Simulation summary

With r2SCAN+rVV10, we obtain for BaIn₂ThCl₈ (Pmmm, orthorhombic) a Vzz at the Ba nucleus of 4.57 ×10²¹ V/m², a ηQ(Ba) of 0.79, a magnitude of the Ba quadrupole coupling constant of 26.1 MHz, a highest pure quadrupole resonance frequency of barium of 14.3 MHz, a Vzz at the In nucleus of 2.84 ×10²¹ V/m² and a ηQ(In) of 0.24.
With r2SCAN, we obtain for SmMgPt (P6̄2m, hexagonal) a Vzz at the Mg nucleus of 0.75 ×10²¹ V/m², a ηQ(Mg) of 0.57, a magnitude of the Mg quadrupole coupling constant of 3.61 MHz and a highest pure quadrupole resonance frequency of magnesium of 1.02 MHz.
Calculations on SrCoRuAs₂ (I4̄m2, tetragonal) with r2SCAN yield a Vzz at the As nucleus of 2.51 ×10²¹ V/m², a ηQ(As) of 0.29, a magnitude of the As quadrupole coupling constant of 18.8 MHz and a highest pure quadrupole resonance frequency of arsenic of 9.55 MHz.
Calculations on Pt₂CuGe₄ (R3̄m, rhombohedral) with r2SCAN yield a Vzz at the Cu nucleus of -5.41 ×10²¹ V/m², a ηQ(Cu) of 0.00, a magnitude of the Cu quadrupole coupling constant of 28.8 MHz and a highest pure quadrupole resonance frequency of copper of 14.4 MHz.
With r2SCAN, we obtain for Sr2PtCmO6 (P21/c) a Vzz at the Sr nucleus of -4.48 ×10²¹ V/m², a ηQ(Sr) of 0.42, a magnitude of the Sr quadrupole coupling constant of 33.1 MHz and a highest pure quadrupole resonance frequency of strontium of 5.43 MHz.
Calculations on SrYNi₂P₂ (P3̄m1, trigonal) with r2SCAN yield a Vzz at the Sr nucleus of -5.43 ×10²¹ V/m², a ηQ(Sr) of 0.00, a magnitude of the Sr quadrupole coupling constant of 40.0 MHz, a highest pure quadrupole resonance frequency of strontium of 6.67 MHz, a Vzz at the Y nucleus of -1.98 ×10²¹ V/m² and a ηQ(Y) of 0.00.
With r2SCAN+rVV10, we obtain for NaPb2BiCl8 (P2/m) a Vzz at the Bi nucleus of -5.88 ×10²¹ V/m², a ηQ(Bi) of 0.10, a magnitude of the Bi quadrupole coupling constant of 60.0 MHz and a highest pure quadrupole resonance frequency of bismuth of 9.99 MHz.
With r2SCAN, we obtain for Sc₄SnSbO (Cmcm, orthorhombic) a Vzz at the Sn nucleus of -1.68 ×10²¹ V/m², a ηQ(Sn) of 0.18, a Vzz at the Sb nucleus of -0.99 ×10²¹ V/m², a ηQ(Sb) of 0.20, a magnitude of the Sb quadrupole coupling constant of 13.0 MHz and a highest pure quadrupole resonance frequency of antimony of 3.87 MHz.
With r2SCAN+rVV10, we obtain for KBaAg₂Te₄ (I4mm, tetragonal) a Vzz at the K nucleus of 0.32 ×10²¹ V/m², a ηQ(K) of 0.00, a magnitude of the K quadrupole coupling constant of 0.461 MHz, a highest pure quadrupole resonance frequency of potassium of 0.230 MHz, a Vzz at the Ag nucleus of 3.34 ×10²¹ V/m² and a ηQ(Ag) of 0.96.
Calculations on HfZr3Co2 (Fmm2) with r2SCAN yield a Vzz at the Hf nucleus of 18.9 ×10²¹ V/m², a ηQ(Hf) of 0.98, a magnitude of the Hf quadrupole coupling constant of 1542 MHz, a highest pure quadrupole resonance frequency of hafnium of 296 MHz, a Vzz at the Co nucleus of -2.23 ×10²¹ V/m² and a ηQ(Co) of 0.04.
With r2SCAN+rVV10, we obtain for AuInS2 (I-42m) a Vzz at the In nucleus of -0.37 ×10²¹ V/m², a ηQ(In) of 0.00, a magnitude of the In quadrupole coupling constant of 6.92 MHz, a highest pure quadrupole resonance frequency of indium of 1.15 MHz, a Vzz at the S nucleus of -3.54 ×10²¹ V/m² and a ηQ(S) of 0.92.
Calculations on La₃Mg₃PdIn₂ (P6̄2m, hexagonal) with r2SCAN yield a Vzz at the In nucleus of -9.54 ×10²¹ V/m², a ηQ(In) of 0.00, a magnitude of the In quadrupole coupling constant of 178 MHz and a highest pure quadrupole resonance frequency of indium of 29.7 MHz.
With r2SCAN+rVV10, we obtain for CsNbS₆ (Cc, monoclinic) a Vzz at the Cs nucleus of 7.70 ×10²¹ V/m², a ηQ(Cs) of 0.45, a magnitude of the Cs quadrupole coupling constant of 0.639 MHz, a highest pure quadrupole resonance frequency of cesium of 0.134 MHz, a Vzz at the Nb nucleus of 4.30 ×10²¹ V/m² and a ηQ(Nb) of 0.46.
With r2SCAN+rVV10, we obtain for (NH₄)₂SnP₄O₁₃ (P1̄, triclinic) a Vzz at the Sn nucleus of 4.84 ×10²¹ V/m² and a ηQ(Sn) of 0.21.
With r2SCAN+rVV10, we obtain for BaCaSe₂ (P4/nmm, tetragonal) a Vzz at the Ba nucleus of 4.80 ×10²¹ V/m², a ηQ(Ba) of 0.00, a magnitude of the Ba quadrupole coupling constant of 27.4 MHz, a highest pure quadrupole resonance frequency of barium of 13.7 MHz, a Vzz at the Ca nucleus of -2.26 ×10²¹ V/m² and a ηQ(Ca) of 0.00.
Calculations on La(TeO₃)Cl (Pnma, orthorhombic) with r2SCAN yield a Vzz at the Cl nucleus of 2.65 ×10²¹ V/m², a ηQ(Cl) of 0.42, a magnitude of the Cl quadrupole coupling constant of 5.23 MHz and a highest pure quadrupole resonance frequency of chlorine of 2.69 MHz.